Relaxed structures from a DFT study of Ge on P's site at the P core of the 30° Shockley partial in BP (F-43m)

They can include metastable forms and reference structures, such as a clean host or a free molecule. Learned potentials proposed many of the starting structures, and made any amorphous part.

The defect in the dipole's cell (B288GeP287, charge -1), relaxed in r2SCAN:
576
Lattice="17.1489 -15.7539 0.7958 16.2748 15.7539 -0.6512 0 0 12.8304" pbc="T T T"
P 10.004 7.538 -0.246
B 11.877 8.188 -0.155
B 22.981 8.179 -0.195
P 13.773 4.913 -0.102
P 19.333 4.906 -0.083
B 15.626 5.564 -0.082
B 21.168 5.566 -0.125
P 15.609 7.527 -0.094
P 21.151 7.516 -0.134
B 17.462 8.178 -0.09
P 17.47 10.141 -0.068
P 11.893 10.165 -0.136
B 13.768 10.807 -0.076
B 19.32 10.792 -0.086
P 17.543 2.287 -0.014
B 19.376 2.947 -0.039
B 13.821 2.952 -0.049
P 13.814 12.774 -0.013
P 19.347 12.756 -0.035
B 15.687 13.43 0.011
P 10.353 -0.359 0.144
P 15.791 -0.333 0.085
B 12.134 0.334 0.073
B 17.62 0.324 0.066
B 10.442 -2.301 0.231
B 21.469 -2.281 0.212
P 23.418 -5.548 0.361
B 8.576 -5.115 0.375
B 25.289 -4.864 0.449
Ge 8.587 -3.12 0.379
P 25.292 -2.86 0.407
P 6.724 -5.645 0.468
B 4.911 -2.343 0.574
B 27.209 -2.253 0.729
P 4.962 -0.347 0.705
B 3.176 0.333 0.786
P 32.966 -0.336 0.925
B 31.15 0.335 0.969
P 3.363 2.311 0.957
B 5.262 2.957 1.032
P 27.367 -0.284 1.089
P 5.303 4.925 1.101
B 27.601 3.022 1.229
P 27.62 4.963 1.257
B 7.187 5.553 1.255
B 9.069 8.212 1.323
P 9.143 2.235 1.43
P 25.769 2.394 1.411
P 10.961 4.901 1.424
B 23.934 5.607 1.375
P 23.924 7.547 1.38
B 11.001 2.929 1.488
B 22.141 2.966 1.506
P 16.56 4.907 1.532
P 22.105 4.924 1.466
B 12.824 5.562 1.482
B 18.405 5.561 1.521
P 12.813 7.533 1.465
P 18.387 7.521 1.51
B 14.677 8.182 1.505
B 20.231 8.173 1.481
P 14.689 10.149 1.528
P 20.235 10.13 1.498
B 16.551 10.801 1.545
P 7.664 -0.549 1.618
B 20.405 0.332 1.642
P 14.764 2.288 1.581
P 20.317 2.296 1.565
B 16.606 2.944 1.578
P 16.591 12.767 1.603
B 18.447 13.424 1.596
B 16.824 -12.771 1.746
P 13.028 -0.342 1.711
P 18.575 -0.33 1.673
P 24.076 -0.275 1.668
B 9.381 0.287 1.712
B 14.857 0.324 1.681
P 14.968 -13.434 1.753
P 16.867 -10.807 1.805
B 18.728 -10.154 1.823
P 18.744 -8.186 1.847
B 15.034 -7.53 1.843
P 15.019 -5.57 1.831
B 16.865 -4.914 1.822
P 11.298 -2.967 1.836
P 16.824 -2.951 1.776
B 13.124 -2.308 1.797
B 18.666 -2.294 1.773
B 13.186 -10.14 1.853
P 13.189 -8.185 1.87
B 20.607 -7.535 1.888
P 20.601 -5.563 1.871
B 11.314 -4.933 1.88
B 22.462 -4.901 1.93
P 22.43 -2.928 1.864
B 24.282 -2.233 1.922
P 24.352 -8.21 2.03
B 9.505 -7.574 1.979
P 9.488 -5.638 1.968
B 7.603 -2.402 2.037
B 25.763 0.535 1.987
P 26.232 -5.55 2.097
B 5.802 -4.978 2.094
P 5.802 -3.028 2.144
B 28.115 -4.922 2.252
P 28.153 -2.949 2.32
B 6.025 0.308 2.279
B 30.055 -2.314 2.394
P 2.267 -0.342 2.373
B 0.45 0.331 2.419
P 30.244 -0.334 2.559
B 28.466 0.336 2.636
P 6.209 2.264 2.629
P 28.514 2.331 2.777
B 8.129 2.868 2.939
P 8.132 4.87 2.904
B 26.702 5.61 2.886
B 24.84 3.114 2.979
P 24.841 5.014 2.973
B 10.004 5.549 2.992
P 10.004 7.539 2.962
B 23.002 8.181 3.011
P 11.959 2.274 3.14
P 23.056 2.333 3.114
P 13.767 4.906 3.106
P 19.34 4.909 3.124
B 15.622 5.56 3.126
B 21.178 5.57 3.082
P 15.607 7.525 3.113
P 21.159 7.525 3.072
B 11.876 8.19 3.054
B 17.46 8.177 3.118
P 17.47 10.141 3.138
P 11.891 10.167 3.074
B 13.765 10.808 3.135
B 19.322 10.793 3.12
B 23.091 0.354 3.218
P 17.55 2.289 3.193
B 13.811 2.941 3.161
B 19.384 2.947 3.168
P 13.808 12.775 3.2
P 19.348 12.759 3.176
B 15.68 13.43 3.224
P 17.726 -13.438 3.339
P 15.809 -0.332 3.29
P 21.304 -0.316 3.282
B 12.067 0.312 3.302
B 17.64 0.326 3.27
B 14.074 -12.762 3.385
B 19.599 -12.775 3.364
P 14.102 -10.801 3.437
P 19.65 -10.81 3.428
B 15.951 -10.148 3.42
P 15.96 -8.185 3.442
B 17.813 -7.531 3.447
P 17.801 -5.567 3.435
B 14.089 -4.919 3.436
P 14.058 -2.958 3.395
P 19.613 -2.948 3.402
B 10.35 -2.33 3.446
B 15.89 -2.297 3.371
B 21.458 -2.28 3.423
P 10.231 -0.375 3.37
B 21.524 -10.164 3.489
P 21.544 -8.189 3.509
B 12.266 -7.536 3.486
P 12.249 -5.579 3.473
B 19.654 -4.913 3.456
P 10.429 -8.21 3.551
B 23.416 -7.538 3.6
P 23.42 -5.549 3.568
B 8.555 -4.96 3.587
P 8.531 -2.995 3.594
P 25.305 -2.873 3.608
P 6.719 -5.622 3.675
B 25.294 -4.87 3.654
B 4.92 -2.352 3.784
B 27.234 -2.266 3.919
P 5.075 -0.372 3.885
B 25.8 0.53 3.874
B 3.246 0.322 3.967
P 27.477 -0.299 4.188
P 32.943 -0.336 4.155
B 31.123 0.334 4.204
P 3.375 2.303 4.157
B 5.269 2.946 4.23
P 5.308 4.919 4.305
B 27.616 3.026 4.408
P 25.794 2.388 4.477
P 27.626 4.963 4.458
B 7.189 5.55 4.461
B 9.068 8.213 4.532
P 9.116 2.228 4.645
P 10.955 4.894 4.633
B 23.934 5.609 4.608
P 23.924 7.549 4.604
B 10.988 2.919 4.698
B 22.137 2.968 4.723
P 16.56 4.906 4.738
P 22.104 4.927 4.682
B 12.82 5.557 4.69
B 18.405 5.56 4.727
P 12.811 7.528 4.672
P 18.385 7.52 4.717
B 14.676 8.179 4.713
B 20.23 8.172 4.688
P 14.689 10.146 4.735
P 20.228 10.126 4.707
P 24.181 -0.269 4.764
P 14.765 2.286 4.785
P 20.314 2.297 4.781
B 16.607 2.943 4.784
B 16.551 10.799 4.752
P 16.589 12.765 4.809
B 18.445 13.422 4.8
P 13.042 -0.343 4.899
P 18.566 -0.329 4.897
B 14.865 0.323 4.875
B 20.389 0.332 4.873
P 14.962 -13.434 4.968
B 16.82 -12.771 4.959
P 16.865 -10.806 5.015
B 18.727 -10.152 5.032
P 15.019 -5.57 5.04
B 16.864 -4.914 5.03
P 11.289 -2.98 5.042
P 16.825 -2.951 4.986
B 13.116 -2.307 4.989
B 18.665 -2.294 4.985
B 9.274 0.277 4.982
B 13.189 -10.138 5.058
P 13.191 -8.183 5.078
P 18.745 -8.185 5.055
B 15.036 -7.529 5.051
B 20.608 -7.532 5.097
P 20.604 -5.56 5.079
B 11.321 -4.939 5.085
B 22.467 -4.896 5.136
P 22.442 -2.919 5.067
B 24.306 -2.225 5.113
P 24.353 -8.211 5.237
B 9.5 -7.566 5.164
P 9.491 -5.624 5.158
P 26.229 -5.548 5.307
B 5.794 -4.987 5.307
B 7.627 -2.438 5.269
P 5.796 -3.045 5.353
B 28.11 -4.917 5.465
P 28.143 -2.939 5.537
B 30.039 -2.309 5.609
P 2.293 -0.344 5.56
B 0.476 0.331 5.609
B 5.912 0.309 5.551
P 7.614 -0.544 5.663
P 30.158 -0.325 5.794
P 6.188 2.269 5.849
B 28.315 0.358 5.873
P 28.47 2.334 5.989
P 8.127 4.872 6.114
B 26.705 5.605 6.088
B 8.12 2.875 6.153
B 24.902 2.961 6.177
P 24.873 4.934 6.175
B 10.002 5.548 6.201
P 10.004 7.537 6.169
B 22.995 8.189 6.219
P 11.968 2.275 6.343
P 23.082 2.314 6.315
P 13.769 4.907 6.313
P 19.335 4.91 6.333
B 15.623 5.56 6.333
B 21.172 5.572 6.29
P 15.607 7.524 6.321
P 21.156 7.526 6.281
B 11.876 8.187 6.26
B 17.46 8.176 6.325
P 17.466 10.139 6.347
P 11.892 10.164 6.279
B 13.767 10.806 6.339
B 19.316 10.789 6.329
B 23.226 0.359 6.4
P 17.543 2.289 6.401
B 13.816 2.943 6.366
B 19.377 2.949 6.376
P 13.811 12.773 6.402
P 19.339 12.752 6.381
B 15.682 13.43 6.426
P 17.735 -13.438 6.542
P 15.791 -0.333 6.5
P 21.377 -0.318 6.469
B 12.126 0.312 6.489
B 17.621 0.324 6.481
B 14.052 -12.768 6.595
B 19.607 -12.778 6.567
P 14.094 -10.804 6.645
P 19.653 -10.812 6.633
B 15.947 -10.15 6.628
P 15.96 -8.186 6.65
P 17.802 -5.566 6.642
B 14.085 -4.919 6.644
P 14.044 -2.958 6.601
P 19.62 -2.945 6.608
B 15.88 -2.297 6.576
B 21.471 -2.28 6.628
P 10.332 -0.37 6.559
B 21.526 -10.168 6.695
P 21.545 -8.191 6.716
B 12.263 -7.538 6.694
B 17.814 -7.531 6.655
P 12.246 -5.581 6.686
B 19.657 -4.911 6.663
B 10.367 -2.347 6.655
P 10.422 -8.2 6.755
B 23.416 -7.538 6.807
P 23.418 -5.548 6.776
B 8.581 -5.03 6.793
P 8.578 -3.119 6.789
P 25.293 -2.861 6.823
P 6.72 -5.629 6.884
B 25.289 -4.864 6.865
B 4.904 -2.352 6.989
B 27.21 -2.254 7.144
P 4.957 -0.356 7.121
B 3.174 0.33 7.203
P 32.963 -0.337 7.341
B 31.149 0.335 7.384
P 3.363 2.308 7.373
B 5.265 2.949 7.448
P 27.367 -0.285 7.504
P 5.304 4.921 7.517
B 27.601 3.02 7.642
P 27.621 4.961 7.67
B 7.187 5.551 7.671
B 9.068 8.211 7.739
P 9.143 2.237 7.845
P 25.769 2.394 7.826
P 10.961 4.899 7.839
B 23.935 5.608 7.789
P 23.924 7.548 7.796
B 11.001 2.928 7.904
B 22.142 2.967 7.92
P 16.559 4.906 7.947
P 22.106 4.926 7.881
B 12.823 5.561 7.897
B 18.405 5.561 7.936
P 12.812 7.531 7.88
P 18.386 7.52 7.925
B 14.676 8.181 7.92
B 20.231 8.173 7.897
P 14.688 10.148 7.944
P 20.231 10.128 7.914
P 7.674 -0.549 8.013
P 14.762 2.286 7.996
P 20.317 2.297 7.98
B 16.605 2.943 7.993
B 16.549 10.8 7.961
P 16.585 12.766 8.016
B 18.438 13.423 8.008
P 13.025 -0.343 8.127
P 18.575 -0.329 8.087
P 24.076 -0.275 8.083
B 9.384 0.288 8.13
B 14.855 0.323 8.095
B 20.406 0.333 8.057
P 14.967 -13.434 8.168
B 16.824 -12.771 8.162
P 16.867 -10.807 8.221
B 18.728 -10.154 8.238
P 15.019 -5.57 8.247
B 16.865 -4.914 8.236
P 16.826 -2.95 8.189
B 13.113 -2.307 8.203
B 18.668 -2.293 8.187
B 13.186 -10.14 8.268
P 13.19 -8.185 8.286
P 18.745 -8.186 8.262
B 15.035 -7.53 8.257
B 20.607 -7.534 8.304
P 20.601 -5.563 8.287
B 11.319 -4.939 8.301
B 22.462 -4.901 8.345
P 11.286 -2.979 8.265
P 22.431 -2.928 8.279
B 24.283 -2.233 8.338
P 24.352 -8.211 8.445
B 9.499 -7.565 8.383
P 9.489 -5.621 8.394
B 7.653 -2.446 8.371
B 25.763 0.534 8.402
P 26.232 -5.55 8.512
B 5.799 -4.983 8.512
P 5.809 -3.038 8.544
B 28.115 -4.922 8.668
P 28.153 -2.949 8.736
B 6.026 0.29 8.696
B 30.054 -2.314 8.81
P 2.264 -0.343 8.789
B 0.448 0.331 8.833
P 30.243 -0.334 8.974
P 6.214 2.256 9.044
B 28.465 0.336 9.051
P 28.514 2.331 9.192
P 8.132 4.868 9.319
B 26.702 5.61 9.293
B 8.132 2.866 9.358
B 24.84 3.114 9.393
P 24.841 5.013 9.387
B 10.005 5.548 9.408
P 10.004 7.538 9.377
B 23.002 8.182 9.427
P 23.057 2.333 9.529
P 13.767 4.907 9.521
P 19.34 4.909 9.539
B 15.622 5.56 9.541
B 21.178 5.57 9.497
P 15.607 7.525 9.528
P 21.159 7.525 9.488
B 11.876 8.19 9.469
B 17.46 8.177 9.532
P 11.89 10.167 9.49
B 19.321 10.793 9.536
B 23.091 0.354 9.633
P 11.96 2.275 9.556
P 17.55 2.289 9.607
B 13.812 2.941 9.576
B 19.384 2.948 9.582
P 17.47 10.141 9.553
B 13.765 10.808 9.55
P 13.808 12.775 9.615
P 19.347 12.758 9.58
B 15.68 13.43 9.639
P 15.808 -0.332 9.703
P 21.303 -0.316 9.697
B 12.068 0.313 9.717
B 17.64 0.326 9.684
P 17.726 -13.438 9.754
B 14.074 -12.762 9.8
B 19.599 -12.776 9.779
P 19.65 -10.81 9.843
B 15.951 -10.147 9.835
P 17.801 -5.567 9.85
P 14.058 -2.957 9.804
P 19.612 -2.948 9.817
B 15.889 -2.296 9.779
B 21.458 -2.28 9.838
P 10.233 -0.374 9.792
P 14.101 -10.801 9.852
B 21.524 -10.165 9.904
P 15.96 -8.185 9.857
P 21.544 -8.19 9.924
B 12.266 -7.536 9.901
B 17.813 -7.531 9.862
P 12.25 -5.58 9.897
B 14.089 -4.919 9.85
B 19.654 -4.913 9.87
B 10.351 -2.33 9.872
P 10.43 -8.21 9.959
B 23.416 -7.538 10.015
P 23.42 -5.55 9.983
B 8.555 -4.959 10.012
P 8.531 -2.993 10.002
P 25.305 -2.873 10.024
P 6.719 -5.622 10.095
B 25.294 -4.87 10.069
B 4.918 -2.354 10.192
B 27.233 -2.266 10.334
P 5.075 -0.374 10.306
B 25.799 0.53 10.289
B 3.247 0.322 10.38
P 27.477 -0.298 10.603
P 32.942 -0.336 10.571
B 31.123 0.334 10.619
P 3.376 2.303 10.572
B 5.271 2.944 10.644
P 5.309 4.919 10.718
B 27.615 3.028 10.822
P 25.793 2.389 10.892
P 27.625 4.966 10.871
B 7.189 5.55 10.876
B 9.068 8.213 10.947
P 10.956 4.896 11.048
B 23.933 5.608 11.022
P 23.924 7.547 11.02
P 9.119 2.227 11.064
B 10.99 2.922 11.114
B 22.137 2.968 11.138
P 22.103 4.925 11.098
B 12.822 5.559 11.105
B 18.405 5.561 11.142
P 12.812 7.53 11.087
P 18.386 7.521 11.131
B 14.677 8.18 11.128
B 20.23 8.172 11.104
P 20.233 10.128 11.123
P 24.181 -0.27 11.179
P 14.767 2.289 11.2
P 20.313 2.296 11.196
B 16.608 2.945 11.198
P 16.561 4.907 11.153
P 14.691 10.147 11.15
B 16.553 10.799 11.167
P 16.594 12.765 11.223
B 18.451 13.424 11.213
P 13.044 -0.34 11.315
P 18.565 -0.33 11.312
B 14.867 0.325 11.289
B 20.388 0.332 11.288
P 14.962 -13.434 11.383
B 16.82 -12.771 11.374
P 16.865 -10.806 11.43
B 18.727 -10.152 11.447
B 16.864 -4.914 11.445
P 16.822 -2.951 11.4
B 13.127 -2.307 11.393
B 18.663 -2.294 11.398
B 9.279 0.277 11.402
B 13.189 -10.137 11.473
P 13.191 -8.184 11.494
P 18.744 -8.184 11.47
B 15.035 -7.529 11.465
B 20.608 -7.532 11.511
P 15.019 -5.569 11.456
P 20.603 -5.56 11.494
B 11.317 -4.935 11.505
P 11.306 -2.969 11.466
P 22.441 -2.92 11.482
B 24.306 -2.225 11.528
B 9.505 -7.576 11.568
P 9.489 -5.64 11.583
B 22.467 -4.896 11.551
B 7.581 -2.388 11.599
P 24.353 -8.212 11.652
P 26.229 -5.548 11.722
B 5.798 -4.983 11.726
P 5.797 -3.037 11.758
B 28.11 -4.916 11.88
P 28.144 -2.939 11.952
B 30.039 -2.308 12.025
P 2.295 -0.343 11.975
B 0.478 0.331 12.023
B 5.916 0.325 11.968
P 7.608 -0.548 12.061
P 30.158 -0.324 12.209
B 28.315 0.36 12.289
P 6.187 2.275 12.266
P 28.469 2.337 12.404
P 8.127 4.872 12.529
B 26.706 5.605 12.503
B 8.12 2.876 12.569
B 24.902 2.962 12.592
P 24.873 4.934 12.59
B 10.003 5.549 12.616
P 23.082 2.314 12.73
B 23.225 0.359 12.815
P 11.978 2.286 12.759
P 21.376 -0.318 12.884
P 17.736 -13.438 12.957
B 14.052 -12.768 13.01
B 19.607 -12.777 12.981
P 19.653 -10.811 13.048
B 15.946 -10.15 13.043
P 14.046 -2.957 13.016
P 19.618 -2.945 13.023
B 15.88 -2.298 12.991
P 14.094 -10.804 13.061
B 21.526 -10.167 13.109
P 15.959 -8.186 13.065
P 21.545 -8.191 13.13
B 12.263 -7.537 13.109
B 17.813 -7.531 13.07
P 12.245 -5.58 13.101
P 17.802 -5.566 13.057
B 14.085 -4.919 13.059
B 19.656 -4.911 13.078
P 10.421 -8.201 13.169
B 23.416 -7.538 13.222
